Computed values

Task: estimate the transition-state theory with Eckart tunneling on r2SCAN-D4//ωB97X-D3(BJ) result for the gas-phase reaction Al(CH3)3 + SiH(NH2)3 → AlH(CH3)2 + Si(CH3)(NH2)3 (second reactant: a molecular model of a hydride on nitride; surface modeled: silicon nitride) (remark: not checked against measurements; the pair has a much lower bound form, so the molecule may stay on the site instead; another of the model's groups binds in the highest saddle, which may lie too low).
Answer: common logarithm of the high-pressure limiting rate coefficient in cm³ molecule⁻¹ s⁻¹ at 100 °C -21.3, common logarithm of the high-pressure limiting rate coefficient in cm³ molecule⁻¹ s⁻¹ at 200 °C -20.3, common logarithm of the high-pressure limiting rate coefficient in cm³ molecule⁻¹ s⁻¹ at 300 °C -19.5 and common logarithm of the high-pressure limiting rate coefficient in cm³ molecule⁻¹ s⁻¹ at 400 °C -19.0

Task: estimate the transition-state theory with Eckart tunneling on r2SCAN-D4//ωB97X-D3(BJ) result for the gas-phase silylation Cu(P(CH3)3)Cp + SiH4 → Cu(P(CH3)3)(SiH3) + CpH (remark: not checked against measurements).
Answer: common logarithm of the high-pressure limiting rate coefficient in cm³ molecule⁻¹ s⁻¹ at 100 °C -26.2, common logarithm of the high-pressure limiting rate coefficient in cm³ molecule⁻¹ s⁻¹ at 200 °C -23.5, common logarithm of the high-pressure limiting rate coefficient in cm³ molecule⁻¹ s⁻¹ at 300 °C -21.7 and common logarithm of the high-pressure limiting rate coefficient in cm³ molecule⁻¹ s⁻¹ at 400 °C -20.3

Task: estimate the transition-state theory with Eckart tunneling on ωB97M-V//ωB97X-D3(BJ) result for the gas-phase silylation AlH(CH3)2 + SiH2Cl2 → AlH(SiHCl2)(CH3) + CH4 (remark: not checked against measurements).
Answer: common logarithm of the high-pressure limiting rate coefficient in cm³ molecule⁻¹ s⁻¹ at 100 °C -32.6, common logarithm of the high-pressure limiting rate coefficient in cm³ molecule⁻¹ s⁻¹ at 200 °C -28.9, common logarithm of the high-pressure limiting rate coefficient in cm³ molecule⁻¹ s⁻¹ at 300 °C -26.3 and common logarithm of the high-pressure limiting rate coefficient in cm³ molecule⁻¹ s⁻¹ at 400 °C -24.5

Q: What does transition-state theory with Eckart tunneling on PW6B95-D3(BJ)//ωB97X-D3(BJ) give for the gas-phase reaction SiCl3(CH2CH2CH3) + Si(OH)(OSiH3)3 → Si(OSiH3)3(OSiCl2(CH2CH2CH3)) + HCl (second reactant: a molecular model of a lone silanol; surface modeled: silica) (remark: not checked against measurements; part of the path wasn't followed, so the barrier may be higher)?
A: The common logarithm of the high-pressure limiting rate coefficient in cm³ molecule⁻¹ s⁻¹ at 100 °C is -24.6, the common logarithm of the high-pressure limiting rate coefficient in cm³ molecule⁻¹ s⁻¹ at 200 °C is -23.2, the common logarithm of the high-pressure limiting rate coefficient in cm³ molecule⁻¹ s⁻¹ at 300 °C is -22.2 and the common logarithm of the high-pressure limiting rate coefficient in cm³ molecule⁻¹ s⁻¹ at 400 °C is -21.5.

Q: What does transition-state theory with Eckart tunneling on PBE0-D3(BJ)//ωB97X-D3(BJ) give for the ligand redistribution SiHCl$_3$(g) + SiH$_3$N(CH$_3$)$_2$(g) → SiCl$_3$N(CH$_3$)$_2$(g) + SiH$_4$(g) (remark: not checked against measurements; part of the path wasn't followed, so the barrier may be higher)?
A: The common logarithm of the high-pressure limiting rate coefficient in cm³ molecule⁻¹ s⁻¹ at 100 °C is -26.0, the common logarithm of the high-pressure limiting rate coefficient in cm³ molecule⁻¹ s⁻¹ at 200 °C is -23.9, the common logarithm of the high-pressure limiting rate coefficient in cm³ molecule⁻¹ s⁻¹ at 300 °C is -22.5 and the common logarithm of the high-pressure limiting rate coefficient in cm³ molecule⁻¹ s⁻¹ at 400 °C is -21.5.

Task: estimate the transition-state theory with Eckart tunneling on PBE0-D3(BJ)//ωB97X-D3(BJ) result for the ligand redistribution RhCl(CO)$_2$(g) + SiH$_2$I$_2$(g) → RhI(CO)$_2$(g) + SiH$_2$ClI(g) (remark: not checked against measurements; overstated, as the saddle lies below the reactants).
Answer: common logarithm of the high-pressure limiting rate coefficient in cm³ molecule⁻¹ s⁻¹ at 100 °C -9.7, common logarithm of the high-pressure limiting rate coefficient in cm³ molecule⁻¹ s⁻¹ at 200 °C -9.7, common logarithm of the high-pressure limiting rate coefficient in cm³ molecule⁻¹ s⁻¹ at 300 °C -10.3 and common logarithm of the high-pressure limiting rate coefficient in cm³ molecule⁻¹ s⁻¹ at 400 °C -11.1

Q: What does transition-state theory with Eckart tunneling on PBE0-D3(BJ)//ωB97X-D3(BJ) (ωB97X-V for some structures) give for the gas-phase reaction Ru(C6H6) + Si(OH)4 → RuH(OSi(OH)3)(C6H6) (second reactant: a molecular model of a silanol, in a model with no Si-H; surface modeled: silica) (remark: not checked against measurements; another of the model's groups binds in the highest saddle, which may lie too low; needs a change of spin, so may be far slower; overstated, as the saddle lies below the reactants)?
A: The log10 of the high-pressure-limit rate constant (cm³ molecule⁻¹ s⁻¹) for the singlet pathway at 100 °C is -13.3, the log10 of the high-pressure-limit rate constant (cm³ molecule⁻¹ s⁻¹) for the singlet pathway at 200 °C is -13.8, the log10 of the high-pressure-limit rate constant (cm³ molecule⁻¹ s⁻¹) for the singlet pathway at 300 °C is -14.1 and the log10 of the high-pressure-limit rate constant (cm³ molecule⁻¹ s⁻¹) for the singlet pathway at 400 °C is -14.3.

Task: estimate the transition-state theory with Eckart tunneling on ωB97M-V//ωB97X-D3(BJ) result for the gas-phase reaction Mo(MeCp)(CO)(NO) + HOSiH2OSiH2OH → MoH(OSiH2OSiH2OH)(MeCp)(CO)(NO) (second reactant: a molecular model of a pair of neighbouring silanols; surface modeled: silica) (remark: not checked against measurements; a proton relay through the neighboring OH wasn't searched, and can be far lower; overstated, as the saddle lies below the reactants).
Answer: common logarithm of the high-pressure limiting rate coefficient in cm³ molecule⁻¹ s⁻¹ at 100 °C -12.3, common logarithm of the high-pressure limiting rate coefficient in cm³ molecule⁻¹ s⁻¹ at 200 °C -13.4, common logarithm of the high-pressure limiting rate coefficient in cm³ molecule⁻¹ s⁻¹ at 300 °C -14.0 and common logarithm of the high-pressure limiting rate coefficient in cm³ molecule⁻¹ s⁻¹ at 400 °C -14.4

Q: What does transition-state theory with Eckart tunneling on ωB97M-V//ωB97X-D3(BJ) give for the gas-phase reaction Al(CH3CH(CH3)O)(CH3)2 + Si(NH2)4 → Al(CH3CH(CH3)O)(CH3)(NH2) + Si(CH3)(NH2)3 (second reactant: a molecular model of an amino group; surface modeled: silicon nitride) (remark: not checked against measurements; the pair has a much lower bound form, so the molecule may stay on the site instead; another of the model's groups binds in the highest saddle, which may lie too low)?
A: The common logarithm of the high-pressure limiting rate coefficient in cm³ molecule⁻¹ s⁻¹ at 100 °C is -22.4, the common logarithm of the high-pressure limiting rate coefficient in cm³ molecule⁻¹ s⁻¹ at 200 °C is -21.4, the common logarithm of the high-pressure limiting rate coefficient in cm³ molecule⁻¹ s⁻¹ at 300 °C is -20.7 and the common logarithm of the high-pressure limiting rate coefficient in cm³ molecule⁻¹ s⁻¹ at 400 °C is -20.2.

Task: estimate the transition-state theory with Eckart tunneling on PBE0-D3(BJ)//ωB97X-D3(BJ) result for the gas-phase reaction HfCpCl3 + Si(OCH3)(OSiH3)3 → Hf(CH3O)Cl3 + Si(OSiH3)3(cyclo[CHCHCHCHCH]) (second reactant: a molecular model of a methoxy group; surface modeled: silica) (remark: not checked against measurements; another of the model's groups binds in the highest saddle, which may lie too low).
Answer: common logarithm of the high-pressure limiting rate coefficient in cm³ molecule⁻¹ s⁻¹ at 100 °C -41.0, common logarithm of the high-pressure limiting rate coefficient in cm³ molecule⁻¹ s⁻¹ at 200 °C -36.3, common logarithm of the high-pressure limiting rate coefficient in cm³ molecule⁻¹ s⁻¹ at 300 °C -33.1 and common logarithm of the high-pressure limiting rate coefficient in cm³ molecule⁻¹ s⁻¹ at 400 °C -30.8

Task: estimate the transition-state theory with Eckart tunneling on PBE0-D3(BJ)//ωB97X-D3(BJ) result for the gas-phase protolysis Ru(EtCp)(dmpd) + HCl → Ru(dmpd)Cl + EtCpH (EtCpH: 1-ethylcyclopentadiene, dmpd: 2,4-dimethylpentadienyl) (remark: the same calculation in ωB97M-V missed its lab check on rates).
Answer: common logarithm of the high-pressure limiting rate coefficient in cm³ molecule⁻¹ s⁻¹ at 100 °C -28.4, common logarithm of the high-pressure limiting rate coefficient in cm³ molecule⁻¹ s⁻¹ at 200 °C -25.3, common logarithm of the high-pressure limiting rate coefficient in cm³ molecule⁻¹ s⁻¹ at 300 °C -23.2 and common logarithm of the high-pressure limiting rate coefficient in cm³ molecule⁻¹ s⁻¹ at 400 °C -21.8

Q: What does transition-state theory with Eckart tunneling on r2SCAN-D4//ωB97X-D3(BJ) give for the gas-phase reaction Hf(CH3O)3Cp + Si(OH)(CH3)(OSiH3)2 → Hf(OSi(CH3)(OSiH3)2)(CH3O)3 + CpH (second reactant: a molecular model of a silanol beside a methyl; surface modeled: a low-k organosilicate) (remark: not checked against measurements; another of the model's groups binds in the highest saddle, which may lie too low)?
A: The common logarithm of the high-pressure limiting rate coefficient in cm³ molecule⁻¹ s⁻¹ at 100 °C is -19.9, the common logarithm of the high-pressure limiting rate coefficient in cm³ molecule⁻¹ s⁻¹ at 200 °C is -19.6, the common logarithm of the high-pressure limiting rate coefficient in cm³ molecule⁻¹ s⁻¹ at 300 °C is -19.4 and the common logarithm of the high-pressure limiting rate coefficient in cm³ molecule⁻¹ s⁻¹ at 400 °C is -19.2.

Task: estimate the transition-state theory with Eckart tunneling on ωB97M-V//ωB97X-D3(BJ) result for the vapor-phase conversion of TiI4 and SiCl4 into TiClI3 and SiCl3I by exchange of ligands (remark: not checked against measurements).
Answer: common logarithm of the high-pressure limiting rate coefficient in cm³ molecule⁻¹ s⁻¹ at 100 °C -32.7, common logarithm of the high-pressure limiting rate coefficient in cm³ molecule⁻¹ s⁻¹ at 200 °C -28.9, common logarithm of the high-pressure limiting rate coefficient in cm³ molecule⁻¹ s⁻¹ at 300 °C -26.3 and common logarithm of the high-pressure limiting rate coefficient in cm³ molecule⁻¹ s⁻¹ at 400 °C -24.5

Q: What does transition-state theory with Eckart tunneling on PBE0-D3(BJ)//ωB97X-D3(BJ) give for the gas-phase reaction HfCp2Cl2 + HOSiH2OSiH2OH → Hf(OSiH2OSiH2OH)CpCl2 + CpH (path: direct proton transfer from the second OH; second reactant: a molecular model of a pair of neighbouring silanols; surface modeled: silica) (remark: not checked against measurements; part of the path wasn't followed, so the barrier may be higher; a far lower saddle may exist)?
A: The common logarithm of the high-pressure limiting rate coefficient in cm³ molecule⁻¹ s⁻¹ at 100 °C is -21.2, the common logarithm of the high-pressure limiting rate coefficient in cm³ molecule⁻¹ s⁻¹ at 200 °C is -20.5, the common logarithm of the high-pressure limiting rate coefficient in cm³ molecule⁻¹ s⁻¹ at 300 °C is -20.0 and the common logarithm of the high-pressure limiting rate coefficient in cm³ molecule⁻¹ s⁻¹ at 400 °C is -19.6.

Q: What does transition-state theory with Eckart tunneling on CCSD(T)//ωB97X-D3(BJ) give for the homogeneous gas reaction MoOCl$_3$ + BH$_3$ → MoH(BH$_2$O)Cl$_3$ (addition route) (remark: not checked against measurements; part of the path wasn't followed, so the barrier may be higher; overstated, as the saddle lies below the reactants; may be far slower at low pressure; its basis overbinds saddles with such heavy atoms, so the barrier is probably too low)?
A: The common logarithm of the high-pressure limiting rate coefficient in cm³ molecule⁻¹ s⁻¹ at 100 °C is -13.3, the common logarithm of the high-pressure limiting rate coefficient in cm³ molecule⁻¹ s⁻¹ at 200 °C is -13.4, the common logarithm of the high-pressure limiting rate coefficient in cm³ molecule⁻¹ s⁻¹ at 300 °C is -13.4 and the common logarithm of the high-pressure limiting rate coefficient in cm³ molecule⁻¹ s⁻¹ at 400 °C is -13.4.

Q: What does transition-state theory with Eckart tunneling on ωB97M-V//ωB97X-D3(BJ) give for the gas-phase reaction of Pt(CH$_3$)$_2$ with NH$_3$ giving the oxidative-addition product PtH(CH$_3$)$_2$(NH$_2$) (remark: this method missed its lab check on rates; may be far slower at low pressure)?
A: The common logarithm of the high-pressure limiting rate coefficient in cm³ molecule⁻¹ s⁻¹ at 100 °C is -23.2, the common logarithm of the high-pressure limiting rate coefficient in cm³ molecule⁻¹ s⁻¹ at 200 °C is -21.2, the common logarithm of the high-pressure limiting rate coefficient in cm³ molecule⁻¹ s⁻¹ at 300 °C is -19.8 and the common logarithm of the high-pressure limiting rate coefficient in cm³ molecule⁻¹ s⁻¹ at 400 °C is -18.7.

Task: estimate the transition-state theory with Eckart tunneling on r2SCAN-D4//ωB97X-D3(BJ) result for the gas-phase reaction SiCl3(CH2CH2CH3) + Si(O)(OSiH3)3 → SiCl3(CHCH2CH3) + Si(OH)(OSiH3)3 (second reactant: a molecular model of a non-bridging oxygen, which is an Si-O radical; surface modeled: silica) (remark: not checked against measurements; overstated, as the saddle lies below the reactants).
Answer: common logarithm of the high-pressure limiting rate coefficient in cm³ molecule⁻¹ s⁻¹ at 100 °C -12.2, common logarithm of the high-pressure limiting rate coefficient in cm³ molecule⁻¹ s⁻¹ at 200 °C -13.3, common logarithm of the high-pressure limiting rate coefficient in cm³ molecule⁻¹ s⁻¹ at 300 °C -14.0 and common logarithm of the high-pressure limiting rate coefficient in cm³ molecule⁻¹ s⁻¹ at 400 °C -14.4

Q: What does transition-state theory with Eckart tunneling on ωB97M-V//ωB97X-D3(BJ) give for the gas-phase ligand exchange SiF4 + Al(CH3)3 → SiF3CH3 + Al(CH3)2F (remark: not checked against measurements)?
A: The common logarithm of the high-pressure limiting rate coefficient in cm³ molecule⁻¹ s⁻¹ at 100 °C is -18.4, the common logarithm of the high-pressure limiting rate coefficient in cm³ molecule⁻¹ s⁻¹ at 200 °C is -17.5, the common logarithm of the high-pressure limiting rate coefficient in cm³ molecule⁻¹ s⁻¹ at 300 °C is -16.9 and the common logarithm of the high-pressure limiting rate coefficient in cm³ molecule⁻¹ s⁻¹ at 400 °C is -16.4.

Q: What does transition-state theory with Eckart tunneling on PW6B95-D3(BJ)//ωB97X-D3(BJ) give for the gas-phase abstraction CoCl2 + SiH3 → CoCl + SiH3Cl (remark: not checked against measurements; in ωB97M-V at 300 °C it's limited by collisions, so only an upper bound; part of the path wasn't followed, so the barrier may be higher; overstated, as the saddle lies below the reactants)?
A: The common logarithm of the high-pressure limiting rate coefficient in cm³ molecule⁻¹ s⁻¹ at 100 °C is -9.4, the common logarithm of the high-pressure limiting rate coefficient in cm³ molecule⁻¹ s⁻¹ at 200 °C is -9.3, the common logarithm of the high-pressure limiting rate coefficient in cm³ molecule⁻¹ s⁻¹ at 300 °C is -9.3 and the common logarithm of the high-pressure limiting rate coefficient in cm³ molecule⁻¹ s⁻¹ at 400 °C is -9.2.

Q: What does transition-state theory with Eckart tunneling on r2SCAN-D4//ωB97X-D3(BJ) give for the gas-phase insertion pathway from SiCl(CH$_3$)$_3$ + SiH$_2$ to CH$_3$Si(CH$_3$)$_2$SiH$_2$Cl (remark: the same calculation in ωB97M-V missed its lab check on rates; overstated, as the saddle lies below the reactants; may be far slower at low pressure)?
A: The common logarithm of the high-pressure limiting rate coefficient in cm³ molecule⁻¹ s⁻¹ at 100 °C is -10.4, the common logarithm of the high-pressure limiting rate coefficient in cm³ molecule⁻¹ s⁻¹ at 200 °C is -11.1, the common logarithm of the high-pressure limiting rate coefficient in cm³ molecule⁻¹ s⁻¹ at 300 °C is -11.6 and the common logarithm of the high-pressure limiting rate coefficient in cm³ molecule⁻¹ s⁻¹ at 400 °C is -11.9.

Task: estimate the transition-state theory with Eckart tunneling on ωB97M-V//ωB97X-D3(BJ) result for the ligand redistribution ZrF$_4$(g) + Si$_2$H$_6$(g) → ZrHF$_3$(g) + SiH$_3$SiH$_2$F(g) (remark: not checked against measurements).
Answer: common logarithm of the high-pressure limiting rate coefficient in cm³ molecule⁻¹ s⁻¹ at 100 °C -27.2, common logarithm of the high-pressure limiting rate coefficient in cm³ molecule⁻¹ s⁻¹ at 200 °C -24.4, common logarithm of the high-pressure limiting rate coefficient in cm³ molecule⁻¹ s⁻¹ at 300 °C -22.6 and common logarithm of the high-pressure limiting rate coefficient in cm³ molecule⁻¹ s⁻¹ at 400 °C -21.3

Q: What does transition-state theory with Eckart tunneling on r2SCAN-D4//ωB97X-D3(BJ) give for the gas-phase ligand exchange MoCl4 + SiH3N(CH3)2 → Mo(N(CH3)2)Cl3 + SiH3Cl (remark: not checked against measurements; overstated, as the saddle lies below the reactants)?
A: The common logarithm of the high-pressure limiting rate coefficient in cm³ molecule⁻¹ s⁻¹ at 100 °C is -15.6, the common logarithm of the high-pressure limiting rate coefficient in cm³ molecule⁻¹ s⁻¹ at 200 °C is -15.6, the common logarithm of the high-pressure limiting rate coefficient in cm³ molecule⁻¹ s⁻¹ at 300 °C is -15.6 and the common logarithm of the high-pressure limiting rate coefficient in cm³ molecule⁻¹ s⁻¹ at 400 °C is -15.5.

Task: estimate the transition-state theory with Eckart tunneling on PBE0-D3(BJ)//ωB97X-D3(BJ) result for the protonolysis channel of the gas-phase WCl6 + (CH3)2NNH2 reaction leading to W(CH3N(CH3)NH)Cl5 + HCl (remark: the same calculation in ωB97M-V missed its lab check on rates).
Answer: common logarithm of the high-pressure limiting rate coefficient in cm³ molecule⁻¹ s⁻¹ at 100 °C -25.0, common logarithm of the high-pressure limiting rate coefficient in cm³ molecule⁻¹ s⁻¹ at 200 °C -23.0, common logarithm of the high-pressure limiting rate coefficient in cm³ molecule⁻¹ s⁻¹ at 300 °C -21.7 and common logarithm of the high-pressure limiting rate coefficient in cm³ molecule⁻¹ s⁻¹ at 400 °C -20.7

Task: estimate the transition-state theory with Eckart tunneling on PBE0-D3(BJ)//ωB97X-D3(BJ) result for the gas-phase conversion of ZrF$_4$ to ZrF$_3$I via protonolysis by HI with release of HF (remark: the same calculation in ωB97M-V missed its lab check on rates).
Answer: common logarithm of the high-pressure limiting rate coefficient in cm³ molecule⁻¹ s⁻¹ at 100 °C -16.5, common logarithm of the high-pressure limiting rate coefficient in cm³ molecule⁻¹ s⁻¹ at 200 °C -15.6, common logarithm of the high-pressure limiting rate coefficient in cm³ molecule⁻¹ s⁻¹ at 300 °C -15.1 and common logarithm of the high-pressure limiting rate coefficient in cm³ molecule⁻¹ s⁻¹ at 400 °C -14.7

Task: estimate the transition-state theory with Eckart tunneling on r2SCAN-D4//ωB97X-D3(BJ) result for the gas-phase reaction MoOF4 + Si(OH)(OSiH3)3 → MoO(OSi(OSiH3)3)F3 + HF (second reactant: a molecular model of a lone silanol; surface modeled: silica) (remark: not checked against measurements).
Answer: common logarithm of the high-pressure limiting rate coefficient in cm³ molecule⁻¹ s⁻¹ at 100 °C -17.2, common logarithm of the high-pressure limiting rate coefficient in cm³ molecule⁻¹ s⁻¹ at 200 °C -17.0, common logarithm of the high-pressure limiting rate coefficient in cm³ molecule⁻¹ s⁻¹ at 300 °C -16.9 and common logarithm of the high-pressure limiting rate coefficient in cm³ molecule⁻¹ s⁻¹ at 400 °C -16.8

Task: estimate the transition-state theory with Eckart tunneling on ωB97M-V//ωB97X-D3(BJ) result for the gas-phase ligand exchange SiH3N(CH3)2 + Al(C2H5)3 → SiH3CH2CH3 + Al(N(CH3)2)(C2H5)2 (remark: not checked against measurements; overstated, as the saddle lies below the reactants).
Answer: common logarithm of the high-pressure limiting rate coefficient in cm³ molecule⁻¹ s⁻¹ at 100 °C -17.9, common logarithm of the high-pressure limiting rate coefficient in cm³ molecule⁻¹ s⁻¹ at 200 °C -17.6, common logarithm of the high-pressure limiting rate coefficient in cm³ molecule⁻¹ s⁻¹ at 300 °C -17.4 and common logarithm of the high-pressure limiting rate coefficient in cm³ molecule⁻¹ s⁻¹ at 400 °C -17.2

Task: estimate the transition-state theory with Eckart tunneling on PW6B95-D3(BJ)//ωB97X-D3(BJ) result for the ligand redistribution BCl$_3$(g) + AlI$_3$(g) → BCl$_2$I(g) + AlClI$_2$(g) (remark: not checked against measurements; overstated, as the saddle lies below the reactants).
Answer: common logarithm of the high-pressure limiting rate coefficient in cm³ molecule⁻¹ s⁻¹ at 100 °C -13.8, common logarithm of the high-pressure limiting rate coefficient in cm³ molecule⁻¹ s⁻¹ at 200 °C -14.0, common logarithm of the high-pressure limiting rate coefficient in cm³ molecule⁻¹ s⁻¹ at 300 °C -14.2 and common logarithm of the high-pressure limiting rate coefficient in cm³ molecule⁻¹ s⁻¹ at 400 °C -14.2

Q: What does transition-state theory with Eckart tunneling on PBE0-D3(BJ)//ωB97X-D3(BJ) give for the reaction Co(CH$_2$CHCH$_2$)(CO)$_3$(g) + SiH$_3$N(CH$_3$)$_2$(g) → Co(N(CH$_3$)$_2$)(CO)$_3$(g) + SiH$_3$CH$_2$CHCH$_2$(g) (ligand exchange) (remark: not checked against measurements; needs a change of spin, so may be far slower)?
A: The log10 of the high-pressure rate constant k$_∞$ (cm³ molecule⁻¹ s⁻¹) on the triplet potential energy surface at T = 100 °C is -40.0, the log10 of the high-pressure rate constant k$_∞$ (cm³ molecule⁻¹ s⁻¹) on the triplet potential energy surface at T = 200 °C is -34.6, the log10 of the high-pressure rate constant k$_∞$ (cm³ molecule⁻¹ s⁻¹) on the triplet potential energy surface at T = 300 °C is -31.0 and the log10 of the high-pressure rate constant k$_∞$ (cm³ molecule⁻¹ s⁻¹) on the triplet potential energy surface at T = 400 °C is -28.5.

Task: estimate the transition-state theory with Eckart tunneling on PBE0-D3(BJ)//ωB97X-D3(BJ) result for the gas-phase reaction of CuCl with HI giving the oxidative-addition product CuHClI (remark: the same calculation in ωB97M-V missed its lab check on rates; needs a change of spin, so may be far slower; may be far slower at low pressure; a path in another spin may be far faster).
Answer: log10 of the high-pressure rate constant k$_∞$ (cm³ molecule⁻¹ s⁻¹) on the triplet potential energy surface at T = 100 °C -38.9, log10 of the high-pressure rate constant k$_∞$ (cm³ molecule⁻¹ s⁻¹) on the triplet potential energy surface at T = 200 °C -33.0, log10 of the high-pressure rate constant k$_∞$ (cm³ molecule⁻¹ s⁻¹) on the triplet potential energy surface at T = 300 °C -29.1 and log10 of the high-pressure rate constant k$_∞$ (cm³ molecule⁻¹ s⁻¹) on the triplet potential energy surface at T = 400 °C -26.4

Q: What does transition-state theory with Eckart tunneling on PW6B95-D3(BJ)//ωB97X-D3(BJ) give for the gas-phase ligand exchange Ti(N(CH3)2)3Cp + BH3 → TiH(N(CH3)2)2Cp + BH2N(CH3)2 (remark: not checked against measurements; in ωB97M-V at 300 °C it's limited by collisions, so only an upper bound; overstated, as the saddle lies below the reactants)?
A: The common logarithm of the high-pressure limiting rate coefficient in cm³ molecule⁻¹ s⁻¹ at 100 °C is -9.2, the common logarithm of the high-pressure limiting rate coefficient in cm³ molecule⁻¹ s⁻¹ at 200 °C is -9.2, the common logarithm of the high-pressure limiting rate coefficient in cm³ molecule⁻¹ s⁻¹ at 300 °C is -9.1 and the common logarithm of the high-pressure limiting rate coefficient in cm³ molecule⁻¹ s⁻¹ at 400 °C is -9.1.

Task: estimate the transition-state theory with Eckart tunneling on ωB97M-V//ωB97X-D3(BJ) result for the gas-phase abstraction Nb((CH3)3CN)(N(CH3)2)3 + H → Nb((CH3)3CN)(CH3NCH2)(N(CH3)2)2 + H2 (remark: not checked against measurements).
Answer: common logarithm of the high-pressure limiting rate coefficient in cm³ molecule⁻¹ s⁻¹ at 100 °C -12.4, common logarithm of the high-pressure limiting rate coefficient in cm³ molecule⁻¹ s⁻¹ at 200 °C -11.9, common logarithm of the high-pressure limiting rate coefficient in cm³ molecule⁻¹ s⁻¹ at 300 °C -11.6 and common logarithm of the high-pressure limiting rate coefficient in cm³ molecule⁻¹ s⁻¹ at 400 °C -11.4

Q: What does transition-state theory with Eckart tunneling on ωB97M-V//ωB97X-D3(BJ) give for the gas-phase reaction Hf(CH3O)3Cp + SiH3OH → Hf(OSiH3)(CH3O)3 + CpH (second reactant: a molecular model of a lone silanol, in its smallest model; surface modeled: silica) (remark: not checked against measurements)?
A: The common logarithm of the high-pressure limiting rate coefficient in cm³ molecule⁻¹ s⁻¹ at 100 °C is -21.4, the common logarithm of the high-pressure limiting rate coefficient in cm³ molecule⁻¹ s⁻¹ at 200 °C is -20.2, the common logarithm of the high-pressure limiting rate coefficient in cm³ molecule⁻¹ s⁻¹ at 300 °C is -19.4 and the common logarithm of the high-pressure limiting rate coefficient in cm³ molecule⁻¹ s⁻¹ at 400 °C is -18.7.